{"formula": "YScO₃", "sg": "Imma", "case": "O 1s, reference: IrO2, in space group 136", "xc": "r2SCAN", "binding energy from the valence band top [eV]": 527.94, "binding energy shift [eV]": -2.06, "initial state part of the shift [eV]": -3.61, "screening part of the shift [eV]": 1.55}
{"formula": "BaTi₄O₉", "sg": "Pmmn", "case": "O 1s", "xc": "HSE06", "binding energy from the valence band top [eV]": 526.26}
{"formula": "Ca6SnO8", "sg": "Fm-3m", "case": "O 1s core level", "xc": "HSE06", "binding energy from the valence band top [eV]": 525.99}
{"formula": "InS", "sg": "Pnnm", "case": "S 2p, reference: 2H-TaS2, in space group 194", "xc": "r2SCAN", "binding energy from the valence band top [eV]": 160.66, "binding energy shift [eV]": -0.15, "initial state part of the shift [eV]": -0.45, "screening part of the shift [eV]": 0.30}
{"formula": "Zn₂SnSiAs₄", "sg": "I-4", "case": "Sn 3d5/2", "xc": "HSE06", "binding energy from the valence band top [eV]": 482.66}
{"formula": "Zn₃Se₂S", "sg": "Cc", "case": "Zn 2p, reference: zinc, in space group 194", "xc": "r2SCAN", "binding energy from the valence band top [eV]": 1021.15, "binding energy shift [eV]": -0.65, "initial state part of the shift [eV]": -1.82, "screening part of the shift [eV]": 1.16}
{"formula": "Al₇BN₈", "sg": "Cm", "case": "N 1s, reference: TiN, in space group 225", "xc": "r2SCAN", "binding energy from the valence band top [eV]": 395.01, "binding energy shift [eV]": -2.16, "initial state part of the shift [eV]": -3.78, "screening part of the shift [eV]": 1.62}
{"formula": "CuGa₃P₂Se₂", "sg": "P-4m2", "case": "P 2p3/2", "xc": "HSE06", "binding energy from the valence band top [eV]": 128.61}